WC run on BaHSI (space group P63mc) finished: lowest optical phonon at the zone centre (negative if imaginary) = 27.48 cm⁻¹
DFT-PBEsol run on SrCaSb4 (space group P-1) finished: longitudinal speed of sound in a polycrystal = 3.242 km/s, transverse speed of sound in a polycrystal = 1.879 km/s, elastic Debye temperature = 202.4 K
DFT-r2SCAN run on Sr2HfO4 (space group Pbam) (remark: without LO-TO splitting) finished: highest zone-center phonon frequency = 643 cm⁻¹
DFT-HSE06 run on HfTiZn4 (space group Pmmm) finished: volume = 16.1 Å³ per atom